Calculated properties

We ran r2SCAN on Rh (Fm-3m, #225) (stretched equally in all directions within (100), thickness unconstrained) (remark: run without spin, though a magnetic state lies lower at the highest stress) and found that its mean in-plane Cauchy stress at a biaxial strain of 0.8% is 3.63 GPa, its mean in-plane Cauchy stress at a biaxial strain of 2% is 8.47 GPa, its mean in-plane Cauchy stress at a biaxial strain of 4% is 14.9 GPa and its mean in-plane Cauchy stress at a biaxial strain of 6% is 19.8 GPa. When the reaction MoF6(gas) + 7/2 SiH3N(CH3)2(gas) ⟶ MoSi2(solid) + 3/2 SiF4(gas) + 7/2 HN(CH3)2(gas) + 7/2 H2(gas) is calculated with r2SCAN+rVV10//rev-vdW-DF2 (remark: this method missed its lab check, putting depositions too far uphill), the reaction energy from total electronic energies is -7.70 eV, the reaction free energy at 200 °C with each gas at 1 bar is -9.60 eV, the reaction free energy at 300 °C with each gas at 1 bar is -10.02 eV and the reaction free energy at 400 °C with each gas at 1 bar is -10.44 eV. We ran HISS on H at an interstitial site in hexagonal La2O3 (P-3m1, #164) (net spin moment: 1 μB for charge 0, 0 μB for charge -1, metastable defect configuration for charge 0) (remark: one charge is never the lowest (negative U); such values missed their lab check) and found that its Eem^vert (e⁻ capture, initial q = 0) is 2.27 eV and its optical ionization energy (vertical) for electron detrapping from charge -1 is 4.97 eV. When a C atom (in C4H10Al; bonded to 2 H, C and Al; one of 2 alike) of reacted AlEt3 (split into C4H10Al (on Si) and C2H5 (on Si)) on clean Si(100)-p(2×2) surface with asymmetric dimers (at a coverage of 0.85/nm²) is calculated with r2SCAN ΔSCF on r2SCAN+rVV10 geometries (remark: not checked against measurements; other products may be lower), the C 1s chemical shift referenced to C attached to 2 H, C and Al in triethylaluminum (TEA) vapor is -1.24 eV, the initial-state part of the C 1s shift (relative to C bonded to 2 H, C and Al in gaseous AlEt3) is 0.40 eV and the final-state (screening) part of the C 1s shift (relative to C bonded to 2 H, C and Al in gaseous AlEt3) is -1.64 eV. When a Mo atom (in Cl3MoO; bonded to O and 3 Cl, and to 3 Mo of the surface) of the adsorbed product of the step MoOCl4 → MoOCl3* + Cl* on pristine molybdenum (110) substrate (at a coverage of 0.89/nm²) is calculated with RPBE ΔSCF on r2SCAN+rVV10 geometries (remark: its lab check passed, but had no case like this; the product may have lower forms; less sure for a transition metal in a compound), the Mo 3d5/2 binding energy (referenced to the Fermi level, calibrated to one measured line) is 228.52 eV and the EB(Mo 3d5/2) − EB(substrate Mo 3d5/2) is 0.63 eV. We ran r2SCAN on F on O's site in amorphous In-Ga-Zn oxide (In:Ga:Zn = 1:3:6) (at an O site originally bonded to Ga at 1.82 Å, Zn at 1.87 Å, Zn at 1.94 Å) (remark: a learned potential made the glass; not checked against measurements; one site in one model) and found that its V_O filling energy per ½F2 (charge 0 vacant, +1 occupied, εF at the CBM, negative if energy is released) is -3.99 eV and its V_O filling energy per ½F2 (charge +2 vacant, +1 occupied, εF at the CBM, negative if energy is released) is -4.66 eV. When the reaction Ru(EtCp)2 → Ru(EtCp)* + EtCp* (Ru(EtCp)2 = bis(ethylcyclopentadienyl)ruthenium) on a-InGaZnO4 slab with 6.9 surface OH per nm² (A = 1.16 nm² per cell) is calculated with r2SCAN+rVV10 (remark: not checked against measurements; one patch of a glass that a learned potential made; the slab has a lower form), the reaction energy from the separated reactants to the adsorbed products is 0.68 eV. We ran r2SCAN on an H atom (neighbours Zn at 1.68 Å (which has 4 O), Zn at 1.73 Å (4 O); nearest O at 2.52 and 2.57 Å) at interstitial H (charge -1; as H on metal; nearest metals Zn at 1.7 Å, Zn at 1.7 Å, Zn at 2.6 Å, In at 3.0 Å and Zn at 3.1 Å) in amorphous ternary oxide containing indium and zinc in a mole ratio of 1 to 3 (remark: such values missed their lab check, which had only other elements; a learned potential made the glass; usually not the lowest form at this charge; includes a lasting rearrangement of the glass) and found that its ²H QCC (C_Q) is 0.074 MHz and its EFG asymmetry parameter η is 0.09. We ran transition-state theory on CCSD(T)//PBE0-D3(BJ) on the gas-phase reaction SnMe3(vinyl) → SnHMe3 + C2H2 (remark: not checked against measurements) and found that its log10(k∞/s⁻¹) at 200 °C is -23.7, its log10(k∞/s⁻¹) at 300 °C is -17.2 and its log10(k∞/s⁻¹) at 400 °C is -12.6. We ran r2SCAN-D4//ωB97X-D3(BJ) on the pre-reaction complex for the gas-phase abstraction reaction Al(C2H5)3 + OH → Al(C2H4)(C2H5)2 + H2O (calculated as a doublet) (remark: not checked against measurements) and found that its relative enthalpy ΔH at 298 K (isolated reactants taken as zero) is -276.2 kJ/mol. When the reaction MoO2Br2 → MoO2Br* + Br* on clean TiN(100) (A = 1.16 nm² per cell) is calculated with r2SCAN+rVV10 (remark: not checked against measurements), the reaction energy from the separated reactants to the adsorbed products is -4.33 eV. When SnCl3⁺ formation from gas-phase SnHCl3 (e⁻ + SnHCl3 → SnCl3⁺ + H + 2e⁻) is calculated with CCSD(T)//ωB97X-D3(BJ) (remark: not checked against measurements), the 0 K thermochemical threshold energy is 11.64 eV. We ran r2SCAN + defect scattering theory on Co substituting for Si in TaSi2 (P6222, #180) (remark: not checked against measurements; it's magnetic in only some functionals) and found that its orientationally averaged specific residual resistivity (dilute limit) is 48.5 μΩ cm per at.%, its dilute-limit defect resistivity per at.% for current along a is 52.9 μΩ cm per at.% and its c-axis residual resistivity per atomic percent in the dilute limit is 39.8 μΩ cm per at.%. When an isolated slab with 8 metal-atom layers built from bulk P21/c ZrO2 in the (011) orientation (each surface carrying 3 added NH3 per 38 Å²) is calculated with one-shot HSE06 on r2SCAN+rVV10 orbitals and geometries (remark: not checked against measurements; sensitive to the arrangement of H), the IE shift vs. bare film (from bulk Ev, avg. of both faces) is -1.86 eV. We ran r2SCAN+rVV10 on zinc- and zirconium-codoped wurtzite GaN, with 8.33% and 8.33% of cation sites occupied, respectively (zero pressure, single Ga40Zn4Zr4N48 SQS realization, uniform (no nucleation or domain walls) switching through the layered hexagonal structure) and found that its mean distance moved by the anions relative to the cations is 1.240 Å and its path-averaged effective charge of an anion is -2.98 e. When an O atom (bonded to 2 Si at 1.60 to 1.62 Å with an angle of 159°; 2.1 Å from the defect's centre; 2.5 Å into the amorphous SiO2 from the interface) at an O vacancy (charge 0; 0.4 Å into the amorphous SiO2 from the interface) in a stack of model 2 of the amorphous SiO2/amorphous InGaZnO4 heterostructure is calculated with PBEsol ΔSCF on HSE06 geometries (remark: atoms' shifts narrowly missed their lab check; one small model of the interface; includes a wider rearrangement of the stack), the O 1s chemical shift relative to the same atom in the absence of the defect is -0.65 eV, the initial-state contribution to the O 1s core-level shift relative to the same atom without the defect is -0.45 eV and the O 1s chemical shift due to final-state effects, relative to the same atom in the defect-free system is -0.20 eV.